- a Si dangling bond (backed by two Si and one O) near the interface of HfSiO4 on Si(001), 0.7 Å into the Si from interface 1, the upper (001) face of Si against HfSiO4, total charge +1, reaction: Si-H + H in a bond of the channel → bare Si + H2: r²SCAN + transition-state theory with a kT/h prefactor (remark: one path at one site in one model; the same calculation in HSE06 missed its lab check) decadic logarithm of the ZPVE-corrected rate constant of the reverse reaction in s⁻¹ at 125 °C 4.9, decadic logarithm of the ZPVE-corrected rate constant of the reverse reaction in s⁻¹ at 400 °C 8.4
- NbN in Fm$\bar{3}$m, no. 225, uniaxial strain ⊥ (110), zero transverse strain: r²SCAN (remark: in r2SCAN the structure is unstable, or nearly so, even before it's strained) true stress in tension at 18% strain 38.6 GPa, true stress in tension at 21% strain 41.7 GPa, true stress in tension at 24% strain 44.5 GPa, true stress in tension at 27% strain 47.0 GPa, true stress in tension at 30% strain 48.6 GPa, true stress in tension at 33% strain 49.4 GPa
- the reaction TaBr* → Ta* + Br* on Al-terminated Al3Ta(110) precovered with 2.9 I per nm², 1.4 nm² cell: RPBE//rev-vdW-DF2 (remark: this method puts whole depositions too far uphill; an adsorbed state may be short-lived) reaction energy for separately adsorbed reactants and products 0.06 eV
- aqueous YCl$_2$(H$_2$O)-OY(OH)$_2$(H$_2$O) + H$_3$PO$_4$ reaction (Y–O cleavage, Y$_2$O$_3$ cluster model), 3 additional explicit water molecules, 1 M etchant, pathway in which the metal first binds the incoming group: PBE0-D3(BJ)/SMD//B3LYP-D4 (remark: this method missed its lab check; includes the metal's uptake of water; the metal may hold too few waters; forms with a further bridge, which can be much lower, were left out) free energy of the second transition state (formation of the Y–O bond) relative to the isolated reactants at 25 °C -148.8 kJ/mol, G$_{rel}$ of intermediate 2 after coordination of a new non-water ligand to the metal and before bond cleavage (25 °C, reference: separated reactants) -163.4 kJ/mol, ΔG‡ for H transfer via TS3 measured from the separated reactants at 25 °C -126.9 kJ/mol
- NiAl in Pm$\bar{3}$m, no. 221, pair formed by an off-center O_Ni substitutional defect and an interstitial H atom, CsCl structure type, 108 lattice sites, pair separation 4.10 Å, no common host nearest neighbours, H with 2 Ni nearest neighbours, O with 4 Al and 1 Ni: r²SCAN relaxation volume change ΔV$_{rel}$ on pairing 0.1 Å^3, maximum displacement d$_{max}$ of the host atoms 0.29 Å, q$_{Bader}$(H) -0.61 e, closest H-Ni contact 1.57 Å, q$_{Bader}$(O) -1.72 e, closest O-Al contact 1.95 Å
- bare W$_2$N(001) crystallizing in the tetragonal β-Mo$_2$N type, ordered monolayer of the carboxylic acid C7H6O2 (R-COOH → RCOO* + ½ H2, R = phenyl), 2-molecule cell, 3.64 molecules/nm²: optB88-vdW on rev-vdW-DF2 geometries (remark: not checked against measurements; the uncoated surface has a lower, rebuilt form; a carboxylate has bent over, and binds through its carbon too; a ring has leant over, and binds through its carbons) per-molecule reaction energy ΔE$_r$ (from the uncoated surface and gaseous reactant, ΔE$_r$ < 0 favorable) -3.37 eV
- clean Cu(111), N atom (bonded to H and 2 C, and to Cu of the surface) of intact adsorbed HNEt2, at a coverage of 1.14/nm²: r²SCAN ΔSCF on r²SCAN+rVV10 geometries (remark: its lab check passed, but had no case like this) binding energy of the N 1s photoemission line (zero at the Fermi level, calibrated using one measured line) 399.54 eV
- CoCp2 adsorbed on fluorinated rutile TiO2(110), with 5.2 terminal F and 5.2 bridging F per nm², undissociated, 0.87 molecules/nm²: r²SCAN+rVV10 (remark: a self-trapped state could be lower; the gap nearly closes, so it's sensitive to the cell and method; the surface is metastable, as it has a lower form) distortion energy of the surface on adsorption 0.58 eV, distortion energy of the adsorbate, E$_{dist}$,ads 0.29 eV, interaction energy of the deformed adsorbate and surface -3.63 eV, adsorption energy contribution from nonlocal vdW correlation -0.49 eV
- H_i defect in amorphous In-Al-Zn oxide, cation ratio In:Al:Zn = 3:1:2: HSE06 (relaxed in HSE06) (remark: a learned potential made the glass; not checked against measurements; the RPA puts such levels lower in energy; some of its traps are shallow in r2SCAN, and may ionise in a larger cell) standard deviation over sites of the Fermi level at which charge states +1 and -1 have equal formation energy 0.22 eV, σ[ε(+1/-1)] over sites, any downhill hops included for each charge state 0.19 eV
- Ru(0001), with a quarter layer of O in hcp hollows (2×2), C atom (in C2H5Zn; bonded to 2 H, C and Zn) of reacted ZnEt2 (split into C2H5Zn (on Ru) and C2H5 (on Ru)), coverage 0.57 per nm²: RPBE ΔSCF on r²SCAN+rVV10 geometries (remark: not checked against measurements; other products may be lower) core-level C 1s binding-energy shift (relative to C bonded to 2 H, C and Zn in gaseous ZnEt2, after adding the adsorbate-free surface's work function) -1.22 eV
- polar orthorhombic (Pca21) ZrO$_2$ with Ga on 6.25% of the cation sites and compensating vacancies on 1.56% of the O sites, coherent with the (001) plane of the polar phase at +1% biaxial strain, in its own most stable orientation, one SQS supercell (Zr$_{30}$Ga$_2$O$_{63}$): GGA-PBEsol (remark: not checked against measurements) total energy relative to the ferroelectric orthorhombic (Pca2_1) film -4.1 meV per formula unit
- bare Al(111), C atom (in C12H10Co2O6; bonded to 3 H and C; one of 3 alike) of reacted dicobalt hexacarbonyl tert-butylacetylene (rearranged), coverage 0.91 per nm²: r²SCAN+rVV10 (remark: other products may be lower) C-H bond distance 1.09 Å, C-C bond distance 1.54 Å, height h above the top non-H atom of the adsorbate-free slab 6.1 Å
- gaseous AsMe2(NEtMe), name: (ethylmethylamino)dimethylarsine: CCSD(T)//ωB97X-D3(BJ) (remark: not checked against measurements) ionization energy without geometry relaxation 7.99 eV, AIE 7.31 eV
- free-standing 8-cation-layer film of hexagonal P-3m1 La$_2$O$_3$ with (11$\bar{2}$0) faces, indexed in a 3.9 × 3.9 × 6.1 Å basis, double-sided H$_2$O adsorption, 4 per side per 41 Å² cell: PBEsol on r²SCAN+rVV10 geometries (remark: the same calculation in r2SCAN+rVV10 missed its lab check) surface energy γ (mean of both faces, relative to the crystal and free H2O at 0 K) -0.8 J/m², integral adsorption energy per H$_2$O, starting from the uncovered film (negative for exothermic uptake) -1.229 eV
- elementary step HfF* → Hf* + F* on Hf/N-terminated HfN(100): harmonic transition-state theory on RPBE//rev-vdW-DF2 decadic logarithm of the forward rate coefficient in s⁻¹ at 200 °C -4.0, decadic logarithm of the forward rate coefficient in s⁻¹ at 300 °C -1.2, decadic logarithm of the forward rate coefficient in s⁻¹ at 400 °C 0.7, log10 of the site-normalized backward rate constant in s⁻¹ at unit coverages, 300 °C 5.5
- α-BeO, pair made of interstitial H and the O vacancy (H$_{\mathrm{i}}$–V$_{\mathrm{O}}$), charge +1, atom: O with 4 Be at 1.58 to 1.68 Å, 2.7 Å from the defect: HSE06 ΔSCF on r²SCAN geometries (remark: such values missed their lab check; the H fills the vacancy) O 1s XPS chemical shift relative to the defect-free host 0.81 eV